Calculated properties

We ran SCAN on CaMg₂S₃ [P3̄m1, No. 164] and found that its reciprocal of the direction-averaged inverse hole effective mass is 0.557 mₑ.
We ran AK13 on magnesium silicon nitride [Cm, No. 8] (remark: doubtful) and found that its reciprocal of the direction-averaged inverse hole effective mass is 1.530 mₑ.
We ran HISS+SOC on Sr₄AgAuO₄F₂ [C2/m, No. 12] and found that its reciprocal of the direction-averaged inverse hole effective mass is 1.636 mₑ.
We ran r2SCAN on ordered CuCNSe₀.₅S₀.₅ [P3m1, No. 156] (periodic 1/1 multilayer) and found that its reciprocal of the direction-averaged inverse hole effective mass is 0.646 mₑ.